HfO2(-111) (monoclinic, fluorinated, 18.3 F/nm²), one impact of a neutral 50 eV Ne atom, along the normal, straight-in line passing 1.14 Å from F (z = +1.0 Å) and 1.30 Å from Hf (z = −0.5 Å), z from the top, slab at 0 K by r²SCAN+rVV10 on r²SCAN geometries (remark: not checked against measurements; one trajectory, not a mean) -> ΔE_lasting = E(relaxed slab with Ne) + E(whatever left it, at rest) − E(untouched slab) − E(free Ne) 1.59 eV
initially bare Si(100), with buckled dimers (p(2×2)), after adding 13.5 F per nm², one impact of a neutral 25 eV Ne atom, incident along the normal, aimed at a point 0.1 Å from the highest Si atom, on a line that passes 1.30 Å from F 0.8 Å above the top and 1.50 Å from F 0.6 Å above the top, slab at 0 K by PBEsol on r²SCAN geometries (remark: not checked against measurements; one trajectory, not a mean) -> energy of the relaxed post-impact slab and all outgoing species at rest, relative to the initial slab plus the isolated projectile 3.15 eV